Simulation summary

[r²SCAN-D4//ωB97X-D3(BJ)] gaseous Mo(CO)5(PMe3), name: pentacarbonyl(trimethylphosphine)molybdenum (remark: not checked against measurements): adiabatic electron affinity for forming the anion as weakly bound fragments = 0.42 eV, vertical detachment energy (VDE) of the anion as a loosely bound fragment complex = 2.29 eV